Crystal & Method & Remark & Result \\
\hline
CCHCHCHC(a) → CHCHC(a) + CHC(a) on the rhodium (211) surface & optB88-vdW//rev-vdW-DF2 & the same calculation in rev-vdW-DF2 missed its lab check & activation barrier from the adsorbed reactant 1.24 eV \\
the reaction TaBr5* → TaBr4* + Br* on Al-terminated Al3Ta(110) & rev-vdW-DF2 & this method missed its lab check; the program warned about an electronic state & activation barrier from the adsorbed reactant 0.13 eV; energy of the transition state relative to the gas-phase reactant -2.23 eV \\